With r²SCAN, we obtain for a Br interstitial defect in alpha-Sr2V2O7 in P-1, No. 2 a Br–host binding energy for a single guest atom of -2.41 eV, a partial atomic volume of a single added Br atom of 27.7 Å3 and a total magnetic moment of the cell with one extra Br atom relative to the pristine cell of 1 μ_B.
With r²SCAN, we obtain for a Br interstitial defect in θ-CuAl2 a Br–host binding energy for a single guest atom of -2.37 eV, a partial atomic volume of a single added Br atom of 35.0 Å3 and a total magnetic moment of the cell with one extra Br atom relative to the pristine cell of 0.00 μ_B.